Computed values

Crystal; System; Theory; Remark; Result
gas-phase ligand exchange Ru(CH3)Cp(CO)2 + SiH2Cl2 → RuCpCl(CO)2 + SiH2ClCH3; -; transition-state theory with Eckart tunneling on ωB97M-V//ωB97X-D3(BJ); "not checked against measurements; part of the path wasn't followed, so the barrier may be higher"; "log10 P_rxn (per collision, T = 100 °C, high-pressure limit) -23.3; log10 P_rxn (per collision, T = 200 °C, high-pressure limit) -19.5; log10 P_rxn (per collision, T = 300 °C, high-pressure limit) -17.1; log10 P_rxn (per collision, T = 400 °C, high-pressure limit) -15.4"
gas-phase formation of SiH3SiBr3 and SiH3Br from SiBr4 and Si2H6 by silylation; -; transition-state theory with Eckart tunneling on ωB97M-V//ωB97X-D3(BJ); not checked against measurements; "log10 P_rxn (per collision, T = 100 °C, high-pressure limit) -40.7; log10 P_rxn (per collision, T = 200 °C, high-pressure limit) -33.1; log10 P_rxn (per collision, T = 300 °C, high-pressure limit) -28.1; log10 P_rxn (per collision, T = 400 °C, high-pressure limit) -24.6"
amorphous Si3N4 with 4.3 NH2 and 4.3 NH per nm²; "reaction [C5H7O2]* + Hf(OtBu)4 → OtBu* + [C5H7O2]Hf(OtBu)3 (Hf(OtBu)4 = tetrakis(tert-butoxo)hafnium) at a full inhibitor layer of acetylacetone (enol) (bound by Hacac + NH2* → C5H7O2* + NH3; 3.4 per nm²), 1.16 nm² cell, gas at 10 Pa"; transition-state theory on rev-vdW-DF2//r2SCAN+rVV10; "not checked against measurements; from a constrained structure, not a true saddle; its edge-sharing tetrahedra may be unusually reactive; one patch of a glass that a learned potential made; the slab has a lower form; with estimated vibrations"; log10 of the fraction of impinging molecules that react at 250 °C -73.4
gas-phase oxidative addition Rh(C2H4)Cp + NH3 → RhH(C2H4)(NH2)Cp; -; transition-state theory with Eckart tunneling on ωB97M-V//ωB97X-D3(BJ); "this method missed its lab check on rates; may be far slower at low pressure"; "log10 P_rxn (per collision, T = 100 °C, high-pressure limit) -9.3; log10 P_rxn (per collision, T = 200 °C, high-pressure limit) -8.4; log10 P_rxn (per collision, T = 300 °C, high-pressure limit) -7.7; log10 P_rxn (per collision, T = 400 °C, high-pressure limit) -7.2"
gas-phase reaction MoO2Br2 + SiF(OSiH3)3 → MoO2BrF + SiBr(OSiH3)3; "second reactant: a molecular model of a fluoride; surface modeled: silica"; transition-state theory with Eckart tunneling on ωB97M-V//ωB97X-D3(BJ); not checked against measurements; "log10 P_rxn (per collision, T = 100 °C, high-pressure limit) -22.3; log10 P_rxn (per collision, T = 200 °C, high-pressure limit) -19.1; log10 P_rxn (per collision, T = 300 °C, high-pressure limit) -17.0; log10 P_rxn (per collision, T = 400 °C, high-pressure limit) -15.5"
gas-phase formation of Co(SiHCl2)(CO)3 and CH3CHCH2 from Co(CH2CHCH2)(CO)3 and SiH2Cl2 by silylation; -; transition-state theory with Eckart tunneling on ωB97M-V//ωB97X-D3(BJ); "not checked against measurements; part of the path wasn't followed, so the barrier may be higher"; "log10 P_rxn (per collision, T = 100 °C, high-pressure limit) -15.5; log10 P_rxn (per collision, T = 200 °C, high-pressure limit) -13.5; log10 P_rxn (per collision, T = 300 °C, high-pressure limit) -12.1; log10 P_rxn (per collision, T = 400 °C, high-pressure limit) -11.1"
the gas-phase reaction MoOF4 + Si(OH)(OSiH3)3 → MoO(OH)F3 + SiF(OSiH3)3; "second reactant: a molecular model of a lone silanol; surface modeled: silica"; transition-state theory with Eckart tunneling on ωB97M-V//ωB97X-D3(BJ); not checked against measurements; "log10 P_rxn (per collision, T = 100 °C, high-pressure limit) -9.2; log10 P_rxn (per collision, T = 200 °C, high-pressure limit) -8.9; log10 P_rxn (per collision, T = 300 °C, high-pressure limit) -8.6; log10 P_rxn (per collision, T = 400 °C, high-pressure limit) -8.4"
amorphous SiO2 with 4.1 OH per nm²; "reaction [C4H10O3P]* + Mo(PhEt)2 → [C4H10O3P]Mo(PhEt)* + PhEt (Mo(PhEt)2 = bis(ethylbenzene)molybdenum) at a full inhibitor layer of butylphosphonic acid (bound by BuPO3H2 + OH* → PC4H10O3* + H2O; 3.4 per nm²), less one molecule per cell,, 1.45 nm² cell, gas at 10 Pa"; transition-state theory on optB88-vdW//r2SCAN+rVV10; "not checked against measurements; no saddle was found; one patch of a glass that a learned potential made; the products lie above the transition state; the slab has a lower form; with estimated vibrations"; log10 of the fraction of impinging molecules that react at 250 °C -24.0